DFT results

compound & space group & measured & functional & maximum atomic magnetic moment μ$_{max}$ [μ_B] & saturation magnetisation μ_0M_s [T] & FM stabilisation energy against the most favourable competing order [meV per magnetic atom] \\
\hline
tetragonal CrF$_{2}$ & #136 & CrF2 (distorted rutile, P21/c): ordered moment 4 μB (for Cr) & r²SCAN+rVV10 & 3.14 & 1.15 & 3 \\
Ni-diopside (CaNiSi$_{2}$O$_{6}$) & - & - & r²SCAN & 1.69 & 0.00 & -3 \\